First-principles data

Task: estimate the HSE06 result for the Fe2GeO5 (001) surface (Cmcm) (14.2 Å film).
Answer: valence band maximum below the vacuum level 7.9 eV

Q: What does BLYP give for 4H-ZnS (P6_3mc)?
A: The directional harmonic mean hole mass ⟨1/m_h*⟩⁻¹ is 0.418 m_0.
Experiment gives ZnS (phase not stated) a hole mass of 0.58 m_e.

Q: What does mBEEF give for a Zn_Cu center in Zr3NiCu2Al3 (P31m) (1 in 6)?
A: The D(E) averaged from about 0.4 eV below to about 0.4 eV above E_F is 0.490 states/eV per atom.

Q: What does HSE06 give for the YAgSe2 (100) surface (P-42_1m) (16.6 Å film)?
A: The electron affinity χ is 4.3 eV.

Q: What does SOGGA give for a free-standing 2D crystal of MnTa2F12 (P-1) (1 layer)?
A: The magnetic moment per atom is 0.3 μB per atom.

Task: estimate the r2SCAN+D3(BJ) result for Br substituting for Se (next to 3 Mo) in TiMo3Se6Te2 (Imm2) (1 in 12).
Answer: a 3.389 Å, unit cell dimension b 26.13 Å, c lattice constant 5.917 Å, ⟨d_NN⟩ (dopant site, 3-fold coordination) 2.585 Å and relative change in volume per atom -0.886 %

Q: What does r2SCAN give for Pt7In (Fm-3m)?
A: The a is 7.952 Å.

Task: estimate the r2SCAN+D3(BJ)-ATM result for a neutral V_Cu center (6-fold site) in Cu5Sn (F-43m) (24-atom cell, Cu-rich).
Answer: defect formation energy 0.8 eV

Q: What does PET-OMAD-S (machine-learned potential) give for ordered YAuSi0.25Ge0.75 (Cm)?
A: The enthalpy of formation is -0.9 eV/atom.

Q: What does MACE-MPA-0 (machine-learned potential) give for Cl substituting for S (3-fold site) in V3Ag2SbS6 (P31m) (1 in 18)?
A: The energy of substitution is 0.2 eV.

Q: What does PBEsol+D3(BJ) give for ordered HgSe0.4Te0.6 (I-4m2) (remark: doubtful: it includes the strain energy of another functional's geometry)?
A: The enthalpy of formation is -0.1 eV/atom.

Q: What does r2SCAN+SOC give for Sr4Zn3Ga (Pmm2)?
A: The D(E) averaged from about 0.4 eV below to about 0.4 eV above E_F is 0.761 states/eV per atom.

Q: What does HSE06 give for the K2N2Cl (010) surface (C2/m) (10.5 Å film)?
A: The calculated energy band gap is 0.0 eV.

Task: estimate the PBEsol result for a neutral H_i center in U3Si2C2 (I4/mmm) (35-atom cell, from the pure elements).
Answer: defect formation energy 0.2 eV

Task: estimate the GW (G0W0 from HSE06) result for BaSi4O9 (P-6c2).
Answer: calculated maximum gap around the Fermi energy 7.444 eV and calculated energy separation between the highest filled and lowest empty states 7.444 eV

Q: What does PBEsol give for In3SnBi (C2/m)?
A: The minimum optical phonon frequency ω_min at the Γ point (imaginary modes negative) is 16.03 1/cm.